KHgSbS3 (space group C2/c) was studied in r2SCAN+rVV10 (remark: without LO-TO splitting), where its highest optical phonon frequency at Γ equals 376 1/cm.
Within DFT-r2SCAN, Cu2InGaS4 (space group I-42m) (300 K) is found to have a phonon frequency at 50% of cumulative κ_lat (grain size 100 nm) of 51 1/cm and a phonon frequency at 90% of cumulative κ_lat (grain size 100 nm) of 111 1/cm.